First-principles data

BiLiH6 in R-3 was studied in AM05, where its E_form equals 0.43 eV/atom.
Within DFT-r2SCAN, NiLa2SiSe6 in P4/mmm is found to have an E_form of -1.06 eV/atom.
Within DFT-PBEsol, ZrGeN2 in P4/mmm is found to have an E_form of -0.64 eV/atom.
Co6FeCrSi8 in R3 was studied in DFT-PBE (remark: doubtful: it includes the strain energy of another functional's geometry), where its E_form equals -0.49 eV/atom.
AuAg2Cl3 in P-3m1 was studied in DFT-PBEsol, where its E_form equals -0.20 eV/atom.
Within LAK, sodium thioantimonate in I-43m is found to have an E_form of -0.99 eV/atom.
Ga2SeS in R3m was studied in PBE+D3(BJ), where its E_form equals -0.63 eV/atom.
lithium tetrabromoaluminate in P-4m2 was studied in PBE+D3, where its E_form equals -1.19 eV/atom.
Within DFT-PBEsol, Ti2WHfO8 in Pmmm is found to have an E_form of -2.86 eV/atom.
Within DFT-PBEsol, PbCdAs2 in Aem2 is found to have an E_form of 0.09 eV/atom.
Within DFT-r2SCAN, MoW2VSi8 in P2/m is found to have an E_form of -0.37 eV/atom.
Within SCAN, Ni6CoMn in P4/mmm (remark: doubtful: it includes the strain energy of another functional's geometry) is found to have an E_form of -0.10 eV/atom.
Mo2VN3 in P-6m2 was studied in DFT-PBEsol, where its E_form equals -0.80 eV/atom.
Within DFT-PBE, MnZnHf2O6 in R3 is found to have an E_form of -2.62 eV/atom.
PdCo in P-6m2 was studied in LAK (remark: doubtful: it includes the strain energy of another functional's geometry), where its E_form equals 0.16 eV/atom.
Within DFT-PBE, HfSi5Ge6 in Cm is found to have an E_form of 0.16 eV/atom.